Computed values

At the HSE06 level, Nb<sub>4</sub>Ru<sub>3</sub>Mo<sub>2</sub> (No. 164) shows a calculated VBM–CBM gap of 0.00 eV.

At the r2SCAN+D4 level, H5NCl2 (Imm2) (at 8 GPa) shows a calculated VBM–CBM gap of 6.88 eV.

According to r2SCAN+rVV10+SOC, Mg2SnPbS2Se2 (Cm) has a calculated VBM–CBM gap of 1.06 eV.

At the DSH level, AuSBr (P-1) shows a calculated VBM–CBM gap of 1.04 eV.

According to HSE06+D3(BJ), 2H-WS2 (P63/mmc) (-1.5% uniaxial strain along [1-100]) has a calculated VBM–CBM gap of 1.58 eV. As measured, unstrained WS2 (P63/mmc) has a band gap of 1.4 eV (indirect, bulk).

At the HSE06 level, KLi<sub>2</sub>SeCl (No. 107) shows a calculated VBM–CBM gap of 3.69 eV.

According to HSE06, Ti<sub>2</sub>WIn (No. 123) (ε_[110] = +3%, uniaxial) has a calculated VBM–CBM gap of 0.00 eV.

At the optPBE-vdW level, GeSe<sub>2</sub> (germanium(IV) selenide) (No. 186) ((0001) biaxial strain, ε<sub>∥</sub> = -4.5%, ε<sub>⊥</sub> = 0) shows a calculated VBM–CBM gap of 0.00 eV. When unstrained GeSe2 (amorphous) is measured, the optical gap is 2.25 eV.

According to DD-RSH-CAM, Sb<sub>2</sub>O<sub>3</sub> (diantimony trioxide) (No. 14) (ε<sub>biax</sub> = -2.4% in the (010) plane) has a calculated VBM–CBM gap of 3.79 eV. In the lab, unstrained Sb2O3 (phase not stated) shows a band gap of 4.2 eV.

At the HSE06 level, Mg<sub>4</sub>TaNbN<sub>6</sub> (No. 8) shows a calculated VBM–CBM gap of 3.94 eV.

At the HSE06+D3(BJ) level, HfPt<sub>4</sub>Se<sub>9</sub>Te (No. 156) (ε<sub>biax</sub> = +0.8% in the (0001) plane) shows a calculated VBM–CBM gap of 0.00 eV.

At the HSE06 level, BaRh<sub>2</sub>GeP (No. 42) shows a calculated VBM–CBM gap of 0.00 eV.